Crystal	Case	Method	Remark	Activation barrier from the adsorbed state [eV]	ΔE_TS (vs. separated reactants) [eV]
OH-terminated amorphous Al2O3 (7.2 OH nm⁻²)	reaction OH* + EtOH → OEt* + H2O (EtOH = ethanol), 1.11 nm² cell	rev-vdW-DF2//r²SCAN+rVV10	r2SCAN+rVV10 missed its lab check on barriers; one patch of a glass that a learned potential made; the slab has a lower form	0.92	-0.12